We ran r²SCAN on CdPt2Ga (space group Fmmm) and found that its lattice constant a is 5.806 Å, its lattice constant b is 5.802 Å, its lattice constant c is 7.547 Å, its density is 14.95 g/cm³, its mean distance to the nearest neighbour is 2.788 Å and its mean distance from Cd to its 12 nearest neighbours is 2.826 Å.

When In2STe2 (space group Imm2) is calculated with rev-vdW-DF2 (remark: doubtful: it includes the strain energy of another functional's geometry), the formation energy is -0.37 eV/atom.

We ran rev-vdW-DF2 on the Zn_Pt defect in RhPt3Al4 (space group R3) (1/12 substitution) and found that its density of states within about 0.4 eV of the Fermi level is 0.356 states/eV per atom.

We ran mBEEF on USbAs (space group P4/nmm) (remark: doubtful: the cells may be in different spin or electronic states, so their differences needn't come from the stated change) and found that its density of states within about 0.4 eV of the Fermi level is 1.967 states/eV per atom, its spin polarisation near the Fermi level is 78.24 % and its largest spin moment on one atom is 1.768 μB.

When the P_N defect (site 2 of 2) in Sc5MoN6 (space group C2/m) (1/18 substitution) is calculated with PBEsol, the substitution energy is 3.45 eV.

We ran r2SCAN+SOC on the (100) surface of Sc2In3GaN6 (space group C2/m) (14.4 Å film) (remark: doubtful: it includes the strain energy of another functional's geometry) and found that its surface energy is 2.00 J/m2.

We ran PBEsol on RbK2OCl (space group P4/mbm) and found that its volume is 27.5 Å³/atom.

When the Hf_Ti defect in full-Heusler TiNi2Sn (1/8 substitution) is calculated with r2SCAN+SOC, the substitution energy is -0.10 eV.

We ran r²SCAN on the (1 0 0) surface of Ta4Mo (space group I4/m) (7.3-Å-thick slab) and found that its work function is 4.03 eV.

We ran r²SCAN on the (001) surface of MoNiP (space group Pnma) (10.4 Å film) and found that its surface energy is 2.02 J/m2.

When an isolated sheet of ordered In0.5Ga0.5Te (space group P3m1) (2-layer) is calculated with r2SCAN+D3(BJ) (remark: doubtful), the electron affinity is 3.93 eV.

When Sc5SiSe2S2 (space group C2/m) is calculated with WC, the density of states within about 0.4 eV of the Fermi level is 0.460 states/eV per atom.

When the (1 1 0) surface of Fr2TlAlF6 (space group Fm-3m) (12.9-Å-thick slab) is calculated with PET-MAD-S 1.6 (machine-learned potential), the surface energy is 0.29 J/m2.

When the (0 0 1) surface of ScAgTe2 (space group P-42_1m) (13.7-Å-thick slab) is calculated with PBEsol, the surface energy is 0.30 J/m2.

We ran r²SCAN on the (1 1 0) surface of IrNiCu2 (space group P4mm) (3.7-Å-thick slab) and found that its magnetic moment is 0.49 μB/atom.

When the neutral Ti_Cr defect in Ti2Cr2C3N (space group R-3m) (periodic cell with 32 atoms) is calculated with LDA, the density of states within about 0.4 eV of the Fermi level is 0.497 states/eV per atom.

We ran PBEsol on a neutral Ge-on-Tl antisite in Tl2MnGeCl6 (space group R-3) (30-atom cell) (remark: not the ground state) and found that its calculated widest gap near the Fermi level is 0.481 eV and its calculated gap between filled and empty levels is 0.301 eV.

We ran r²SCAN on Ta6Fe7 (space group R-3m) and found that its magnetic moment is 1.03 μB/atom.

We ran PET-OMat-S (machine-learned potential) on the Li_Zn defect in Sc4AuZnGa2 (space group R-3m) (1/4 substitution) and found that its substitution energy is 0.44 eV.

We ran PET-OMat-S (machine-learned potential) on the neutral V_Al defect (7-fold site) in CaFe2Al3 (space group Cmcm) (24 atoms per supercell, pure elements as reference) and found that its formation energy is 2.60 eV.

We ran optPBE-vdW on the (0 0 1) surface of Co2Ag2Cu (space group C2/m) (16.6-Å-thick slab) and found that its density of states within about 0.2 eV of the Fermi level is 1.160 states/eV per atom, its spin polarisation near the Fermi level is -72.80 % and its largest spin moment on one atom is 1.683 μB.

When the Bi_V defect (site 1 of 3) in HfV3O8 (space group Pmmm) (1/9 substitution) is calculated with r2SCAN+rVV10, the density of states within about 0.4 eV of the Fermi level is 0.280 states/eV per atom, the spin polarisation near the Fermi level is 97.13 %, the net spin moment of the cell is 7 μB and the largest spin moment on one atom is 1.069 μB.

We ran DD-r2SCANH on Mg2SnSiN4 (space group P222_1) and found that its calculated widest gap near the Fermi level is 4.002 eV and its calculated gap between filled and empty levels is 4.002 eV.

When the (1 0 0) surface of NaIO3 (space group Pnma) (6.4-Å-thick slab) is calculated with HSEsol, the ionization potential is 7.95 eV.

We ran PBEsol on a slab cut parallel to the (100) plane of Fe3Ir (thickness ≈ 8 Å, indexed as {0001} in the underlying hexagonal cell, Co substituted for the outermost Fe) (remark: doubtful) and found that its magnetic moment is 0.30 μB/atom.

When BaCuGe3 (space group Fmm2) is calculated with BEEF-vdW, the volume is 22.1 Å³/atom.

When the (100) surface of WPtCu (space group P4/nmm) (5.5 Å film) is calculated with PBEsol, the work function is 4.79 eV.

We ran r2SCAN+D3(BJ)-ATM on the (1 0 0) surface of HfGeSe (space group P4/nmm) (3.7-Å-thick slab) and found that its work function is 4.48 eV.

We ran HSE06 on the (110) surface of RuPtNi3Al5 (space group P4mm) (4.2 Å film) and found that its work function is 4.83 eV.

We ran MS-B86bl on the Ge_Al defect in V-phase Sc2AlSi2 (1/6 substitution) and found that its density of states within about 0.4 eV of the Fermi level is 0.406 states/eV per atom.

When the (1 0 1) surface of TaW4Mo5 (space group P4/mmm) (12.4-Å-thick slab) is calculated with PBEsol, the surface energy is 3.83 J/m2.

When CuHg2AlS4 (space group I-4) is calculated with PBEsol, the volume is 21.4 Å³/atom.